Q: What does vdW-DF2 give for Li2ZnSiS4 in I-42m, tetragonal?
A: The softest optical mode frequency at q = 0 (negative if unstable) is 108.3 cm-1.

Task: estimate the r2SCAN result for SrAlAgSn2 in I-4m2.
Answer: electronic density of states near the Fermi level (within about 0.2 eV) 0.308 states/eV per atom, intraband plasma frequency ωp (isotropic average) 3.411 eV, Drude plasma frequency for light polarized in the basal plane 3.700 eV, unscreened plasma frequency along c 2.744 eV, orientation-averaged ρλ product 27.82 10⁻¹⁶ Ω m² and bulk resistivity × MFP, basal plane 24.17 10⁻¹⁶ Ω m²